Within DFT-r2SCAN, CoGe in P-62m, #189 is found to have a total magnetic moment per atom of 0.00 μB/atom. TiSnS<sub>4</sub> in P-3m1, #164 was studied in r²SCAN+rVV10, where its total magnetic moment per atom equals 0.00 μB/atom. Within DFT-r2SCAN, SrAuAl<sub>3</sub> in I4mm, #107 is found to have a total magnetic moment per atom of 0.00 μB/atom. Hg<sub>4</sub>Fe<sub>2</sub>In<sub>3</sub>Cr<sub>3</sub>O<sub>16</sub> in R-3m, #166 was studied in r²SCAN+U, where its total magnetic moment per atom equals 0.00 μB/atom. K<sub>2</sub>Ba<sub>4</sub>Zn<sub>5</sub>Sn<sub>29</sub> in R3, #146 was studied in r²SCAN+rVV10, where its total magnetic moment per atom equals 0.00 μB/atom. ScRhSi in Pnma, #62 was studied in DFT-PBEsol, where its total magnetic moment per atom equals 0.00 μB/atom. BeAl<sub>3</sub>As<sub>3</sub>S in Pmn2<sub>1</sub>, #31 was studied in HSEsol, where its total magnetic moment per atom equals 0.00 μB/atom. Mn<sub>4</sub>FeAl<sub>5</sub>Si<sub>5</sub> in I4mm, #107 was studied in DFT-r2SCAN (remark: the magnetic order is undecided), where its total magnetic moment per atom equals 0.06 μB/atom. Within DFT-r2SCAN, LiCaVO4 in I-4 is found to have a total magnetic moment per atom of 0.00 μB/atom. Within DFT-r2SCAN, ordered Ta<sub>0.5</sub>Nb<sub>0.5</sub>C in R-3m, #166 is found to have a total magnetic moment per atom of 0.00 μB/atom. orthorhombic CaMnO<sub>3</sub> was studied in r²SCANh, where its total magnetic moment per atom equals 0.00 μB/atom. Within rev-vdW-DF2, MgHfSb<sub>2</sub>F<sub>12</sub> in P3, #143 is found to have a total magnetic moment per atom of 0.00 μB/atom. Within DFT-r2SCAN, SrSn<sub>2</sub>Sb<sub>2</sub> in R-3m, #166 is found to have a total magnetic moment per atom of 0.00 μB/atom. Co<sub>3</sub>RuN<sub>4</sub> in P-43m, #215 was studied in DFT-r2SCAN, where its total magnetic moment per atom equals 0.10 μB/atom. Si4TeS2 in Pmn21 was studied in r²SCAN+rVV10, where its total magnetic moment per atom equals 0.00 μB/atom. vaterite LuBO<sub>3</sub> in C2/c, #15 was studied in DFT-r2SCAN, where its total magnetic moment per atom equals 0.00 μB/atom. Within DFT-r2SCAN, YNiH<sub>3</sub> in Cmcm, #63 is found to have a total magnetic moment per atom of 0.16 μB/atom. LaAgZnTeO<sub>6</sub> in P2<sub>1</sub>, #4 was studied in DFT-r2SCAN, where its total magnetic moment per atom equals 0.00 μB/atom. Within r²SCAN+D4, Ga<sub>4</sub>Ge<sub>3</sub>SiSe<sub>4</sub> in R-3m, #166 is found to have a total magnetic moment per atom of 0.00 μB/atom. Ag<sub>3</sub>InO<sub>6</sub> in C2/m, #12 was studied in DFT-r2SCAN, where its total magnetic moment per atom equals 0.00 μB/atom. Within r²SCAN+U, MgMnO<sub>3</sub> in Cmcm, #63 (remark: the magnetic order is undecided) is found to have a total magnetic moment per atom of 0.60 μB/atom. Within DFT-r2SCAN, TiSn9O20 in C2/m is found to have a total magnetic moment per atom of 0.00 μB/atom. Na<sub>2</sub>N in Fmmm, #69 was studied in rev-vdW-DF2, where its total magnetic moment per atom equals 0.00 μB/atom. Within r²SCAN+U, BaThV<sub>2</sub>O<sub>6</sub> in P2<sub>1</sub>/m, #11 is found to have a total magnetic moment per atom of 0.00 μB/atom.